{"formula": "Mg₂SnGeN₄", "sg": "Pc", "case": "uniaxial strain ε = +2% along [001]", "xc": "HSE06@PBE", "computed VBM–CBM gap [eV]": 2.94}
{"formula": "InGa3Se3S", "sg": "P3m1", "case": "-1% biaxial strain in the (0001) plane", "xc": "rev-vdW-DF2", "conduction-band effective mass [m_e]": 0.12}
{"formula": "Au₂BiGaO₄", "sg": "P3̄m1", "xc": "DFT-r2SCAN", "computed VBM–CBM gap [eV]": 0.61}
{"formula": "SnZrTi2O8", "sg": "Pmm2", "case": "at 9 GPa", "xc": "DFT-PBEsol", "cell volume per atom [Å^3/atom]": 10.0}
{"formula": "ditantalum pentoxide", "sg": "Pmmn", "xc": "DFT (LDA)", "remark": "doubtful", "energy relative to the I4/mmm phase [meV per atom]": -232.0}
{"formula": "SnPtS₄", "sg": "P3̄m1", "xc": "rev-vdW-DF2", "conduction-band effective mass [m_e]": 0.41}
{"formula": "ordered In₀.₅Al₀.₅Sb", "sg": "Cm", "case": "biaxially strained by +0.75% in the (010) plane", "xc": "DFT-PBEsol", "conduction-band effective mass [m_e]": 0.03}
{"formula": "Ga₃As₂Sb", "sg": "C222", "xc": "PET-OMat-S (machine-learned potential)", "E_form [eV/atom]": -0.25}
{"formula": "HfSnO₄", "sg": "P4̄m2", "xc": "RPBE", "E_form [eV/atom]": -2.29}
{"formula": "ordered W₀.₅Mo₀.₅S₂", "case": "2D slab, uniaxially strained in-plane by +3%, normal to a shortest lattice vector", "xc": "DFT (LDA)", "remark": "without LO-TO splitting", "highest optical phonon frequency at Γ [1/cm]": 460}
{"formula": "Sc₂Cr₅B₂C₂", "sg": "Pbam", "xc": "DFT-PBE", "largest single-site spin moment (m_max) [μB]": 0.240}
{"formula": "CaGaGeH", "sg": "P3m1", "case": "+2% equibiaxial strain in (0001), other strain components zero", "xc": "PET-OMAD-S (machine-learned potential)", "strain energy E_s [meV per atom]": 7.005, "mean in-plane normal stress in the tension-positive convention [GPa]": 3.124}